DFT results

tetragonal Ga₂MgSe₄ (I-42m) by r²SCAN → ΔE_f -0.92 eV/atom
rhombohedral ZnPb₃Se₂Te₂ (R3m) by rSCAN (remark: doubtful: it includes the strain energy of another functional's geometry) → ΔE_f -0.49 eV/atom
hexagonal PdLuSi (P6₃/mmc) by LAK → ΔE_f -0.80 eV/atom
trigonal Mo₂WTaC₄ (P3m1) by SOGGA → ΔE_f -0.24 eV/atom
rhombohedral ordered InP₀.₅As₀.₅ (R3m) by LAK (remark: doubtful: it includes the strain energy of another functional's geometry) → ΔE_f -0.44 eV/atom
AgCu2Pt (Ama2) by r²SCAN → ΔE_f -0.01 eV/atom
tetragonal ordered PbSe₀.₂₅Te₀.₇₅ (P4/mmm) by GGA-PBEsol → ΔE_f -0.40 eV/atom
Li3SbO4 (P-43n) by HSE → ΔE_f -1.71 eV/atom
monoclinic TlGaInSb₃ (Cc) by PET-MAD-S 1.6 (machine-learned potential) → ΔE_f -0.12 eV/atom
CaB2ZrS3O3 (P1) by GGA-PBEsol → ΔE_f -2.01 eV/atom
rhombohedral Au₄SrP₂ (R-3m) by r²SCAN → ΔE_f -0.31 eV/atom
tetragonal CdZnMg₂Te₄ (I-4) by SCAN+rVV10 → ΔE_f -0.70 eV/atom
monoclinic SrN₃F (P2₁/m) by r²SCAN → ΔE_f -1.40 eV/atom
rhombohedral NiIr₂Ba (R3m) by r²SCAN+rVV10 → ΔE_f -0.13 eV/atom
monoclinic In₂PdAu (Pm) by GGA-PBEsol (remark: doubtful: it relaxed to a cell whose proportions differ from the given one's by over 8%) → ΔE_f -0.33 eV/atom
orthorhombic BiCoTe (Pmn2₁) by SevenNet-0 (machine-learned potential) (remark: doubtful: it relaxed to a cell whose proportions differ from the given one's by over 8%) → ΔE_f -0.12 eV/atom